compound, space group, case, theory, remark, result
IrCo, Pnma, "(001) surface, 10.3 Å film", PET-OMat-S (machine-learned potential), -, surface energy 2.7 J/m2
tetragonal ZrMn2B2, I4/mmm, -, DFT (PBEsol), -, computed band gap 0.0 eV
tetragonal Y5RhAu4, P4/mmm, "neutral antisite yttrium on the gold sublattice (8-fold site), cell size N_atoms = 40", MS0, -, density of states within about 0.4 eV of the Fermi level 0.656 states/eV per atom
Y4Ag, I4/m, "neutral Ag interstitial, 25-atom cell, Ag-rich", DFT (r2SCAN), -, defect formation energy 0.7 eV
monoclinic Pb2SeO4F2(001) slab, C2/c, 8.3 Å slab, r2SCAN+rVV10, -, computed band gap 4.2 eV
monoclinic InGaSe3, C2/m, "sheet, 1 ML", PBEsol+D3(BJ), doubtful: it includes the strain energy of another functional's geometry, energy of formation -0.3 eV/atom
hexagonal WNi2, P6/mmm, "neutral carbon at an interstitial site, cell size N_atoms = 36", hybrid DFT (HSE06), doubtful, density of states within about 0.4 eV of the Fermi level 0.436 states/eV per atom
Ta2Si, Pnma, "Ru substituting for Ta (10-fold site), 1 in 16", DFT (PBEsol), -, density of states within about 0.4 eV of the Fermi level 0.491 states/eV per atom
monoclinic BiSb3Te3S3, Pm, -, hybrid DFT (HSE06), -, computed band gap 0.8 eV
monoclinic Co2Pd3Ni, Cm, "copper-on-nickel substitution, substituted fraction x = 1/6", DFT (r2SCAN), "doubtful: the cells may differ in a second way, such as a distortion that only some of them made, so their differences needn't come from the stated change", substitution energy 0.0 eV
Rb2NbO3F, -, "(100) film, ~10 Å thick", HSEsol, -, computed smallest direct gap 2.522 eV
monoclinic ordered Hg0.5Zn0.5S, Cm, -, Stillinger-Weber (force field), -, shear modulus (Hill average) 23.67 GPa; Young's modulus (Hill average) 64.30 GPa; Poisson's ratio (Hill average) 0.359; longitudinal speed of sound in a polycrystal 4.182 km/s; transverse speed of sound in a polycrystal 1.964 km/s; elastic Debye temperature 233.7 K
tetragonal SrCd2Ge2, I4/mmm, "neutral carbon at an interstitial site, 25-atom cell, μi = μi(pure element)", hybrid DFT (HSE06), doubtful: it includes the strain energy of another functional's geometry, defect formation energy 3.1 eV
CaNi3O4, Pm-3n, "neutral Ca vacancy, 32-atom cell, from the pure elements", r2SCAN+rVV10, -, defect formation energy 6.7 eV
monoclinic Hf3ZrC2N2, C2/m, -, DFT (r2SCAN), -, density of states within about 0.2 eV of the Fermi level 0.224 states/eV per atom
trigonal YHf2N3(11-20) slab, P-3m1, 9.7 Å slab, MVS, -, density of states within about 0.2 eV of the Fermi level 0.324 states/eV per atom
Sc3ZnAl3Ge2, P31m, "neutral Sc interstitial, 27-atom cell, from the pure elements", PET-OMAD-S (machine-learned potential), -, defect formation energy 3.3 eV
RbScO2, -, "(110) film, thickness t ≈ 10 Å (ordered-cell indices), Cs substitution at the outermost Rb sites", DFT (r2SCAN), -, electron affinity 1.1 eV
rhombohedral CdGa4Bi4S(010) slab, R3m, 6.6 Å slab, hybrid DFT (HSE06), doubtful: it includes the strain energy of another functional's geometry, surface energy 0.3 J/m2
orthorhombic PtAl3(100) slab, Pnma, 10.2 Å slab, AM05, doubtful: it includes the strain energy of another functional's geometry, surface energy 1.8 J/m2
triclinic FeCo4Ni7(001) slab, P-1, 12.0 Å slab, DFT (PBEsol), -, work function 5.2 eV
tetragonal MgTi2Pt2(100) slab, P4/mbm, 11.3 Å slab, optB88-vdW, -, density of states within about 0.2 eV of the Fermi level 1.160 states/eV per atom
monoclinic HfSn2S2Se4, C2/m, "sheet, 1 ML", HLE17, -, electron affinity 6.8 eV
famatinite Cu3SbS4, -, "manganese-on-copper substitution (site 1 of 2), substituted fraction x = 1/12", HISS, -, net spin moment of the cell 4.175 μB; largest spin moment on one atom 4.424 μB
triclinic Sc6PtP2Se3, P-1, "neutral antisite platinum on the phosphorus sublattice, 36-atom cell, μi = μi(pure element)", DFT (PBEsol), -, defect formation energy 1.5 eV
ReCl2Br2, Immm, "neutral Br interstitial, 30-atom cell", r2SCAN+D3(BJ), -, largest shift of a host atom 1.580 Å
trigonal TiP2O6F2, P-3, "sheet, 2 layers thick", HSE06+D3, -, cleavage energy 0.2 J/m2
triclinic NaPSe3, P-1, -, hybrid DFT (HSE06), -, computed band gap 1.9 eV
orthorhombic K4Re2OCl10, Fmmm, "tungsten-on-rhenium substitution, substituted fraction x = 1/4", hybrid DFT (HSE06), not the ground state; doubtful: it includes the strain energy of another functional's geometry, substitution energy -1.9 eV
Mg12InSn3, P4/mmm, "neutral Mg vacancy (site 5 of 5), 32-atom cell, from the pure elements", DFT (r2SCAN), doubtful, defect formation energy 0.6 eV
orthorhombic VZnPt7, Imm2, -, vdW-DF2, doubtful: it includes the strain energy of another functional's geometry, energy of mixing from VZn8 and VPt8 in the I4/mmm structure -115.0 meV/atom
MnCoPtGa, -, "(110) film, about 8 Å thick, with Fe for the outermost Co", DFT (PBEsol), -, mean distance to the nearest neighbour 2.520 Å; height between the outermost atoms 6.587 Å; distance from a replaced site to the nearest atom of the rest of the film 2.448 Å